Computed values

the dissociation of SiOC(CH₃)(CHC(CH₃)(O))* into acac* and Si* on Ru(10-15) (acac: acetylacetonate) was studied in harmonic transition-state theory on rev-vdW-DF2 (remark: this method missed its lab check on barriers), where its log10 k_fwd (s⁻¹) at 200 °C equals 6.5, its log10 k_fwd (s⁻¹) at 300 °C equals 7.8, its log10 k_fwd (s⁻¹) at 400 °C equals 8.6 and its common logarithm of the rate constant of the back reaction in s⁻¹ per site, at 300 °C and unit coverages equals 5.3.
the reaction Mo(CH3)Br3* + H* → MoBr3* + CH4* on Mo(110) was studied in harmonic transition-state theory on RPBE//rev-vdW-DF2 (remark: the path may rise further; only an estimate, as no saddle converged; a reactant or product has no intact minimum), where its log10(kf/s⁻¹) at 200 °C, per site at unit coverages equals 4.1, its log10(kf/s⁻¹) at 300 °C, per site at unit coverages equals 5.8 and its log10(kf/s⁻¹) at 400 °C, per site at unit coverages equals 7.1.